crystal & symmetry & case & functional & remark & result \\
\hline
Y$_7$Cu$_{16}$TcO$_{32}$ & C2, monoclinic & - & r²SCAN+U & the magnetic order is undecided & magnetic moment 0.00 μB per atom \\
Th3Si4 & Immm & (101) surface & DFT (r2SCAN) & - & work function 3.38 eV \\
Be$_2$SnSiP$_4$ & I$\bar{4}$, tetragonal & interstitial H & r²SCAN+rVV10 & - & volume that one added H atom takes up 7.4 Å³; change of the cell's net moment with one H atom added 0.00 μB \\
MnSnSb$_2$ & I$\bar{4}$2d, tetragonal & (110) facet & RPBE & on (110), C nearest to Sb, O to Mn and Sb & energy of CO2's fragments side by side in RPBE 1.29 eV \\
Cd15PbGe8Si8P32 & P-4 & - & hybrid DFT (HSE06) & - & calculated band gap with spin-orbit coupling 0.97 eV; density 4.34 g/cm³; energy above competing phases 22 meV/atom \\
Mo$_2$SiO$_4$ & Fddd, orthorhombic & - & r²SCAN+U & - & volume 12.3 Å³ per atom \\
MgMo$_3$B$_8$ & Fmmm, orthorhombic & - & DFT (r2SCAN) & - & density 6.32 g/cm³; cohesive energy 6.01 eV/atom; states at Fermi level 0.347 per eV per atom \\
Cs$_2$Y$_2$Ti$_3$O$_{10}$ & C2/c, monoclinic & (100) facet & r²SCAN+U+rVV10 & - & surface energy 0.17 J/m² \\
V$_2$O$_5$ & P4/nmm, tetragonal & (102) facet & DFT (r2SCAN) & - & surface energy 0.22 J/m² \\
InReO$_4$ & I4$_1$/a, tetragonal & - & DFT (r2SCAN) & - & calculated band gap 2.00 eV \\
Sc$_2$NH$_2$ & R$\bar{3}$m, rhombohedral & (0001) facet & vdW-DF-cx & - & surface energy 0.15 J/m² \\
Mg$_2$ThS$_4$ & Pnma, orthorhombic & - & hybrid DFT (HSE06) & - & calculated least direct gap 1.84 eV; calculated band gap with spin-orbit coupling 1.83 eV \\
YGa8Al7As16 & I-42m & (110) surface & DFT (r2SCAN) & perhaps lowered by a distortion & surface energy 1.20 J/m² \\
ThZrO4 & P2/c & - & DFT (r2SCAN) & - & volume 13.6 Å³ per atom \\
Y$_9$Hf$_2$N$_{13}$ & P4/mmm, tetragonal & - & DFT (r2SCAN) & - & density 6.46 g/cm³; energy above competing phases 127 meV/atom; cohesive energy 6.38 eV/atom; states at Fermi level 0.15 per eV per atom \\
Cu(HCO3)(NO3) & Pmn21 & - & r²SCAN+U+rVV10 & - & calculated least direct gap 2.34 eV \\